ωB97X-D3(BJ) gives gaseous SiF3(iPr-amd)⁻ (doublet, anion of: (N,N'-diisopropylacetamidinato)trifluorosilane) (remark: the ion is at best metastable) a F-Si-N bond angle (min.) of 94 degrees, a ∠(F–Si–N)_max of 166 degrees and a N–Si–N valence angle of 72 degrees.